[ωB97X-D3(BJ)] gas-phase reaction WF6 + HOSiH2OSiH2OH → W(OSiH2OSiH2OH)F5 + HF, second reactant: a molecular model of a pair of neighbouring silanols; surface modeled: silica: Mayer's bond order for the new hydrogen-fluorine bond in the second-listed product = 0.97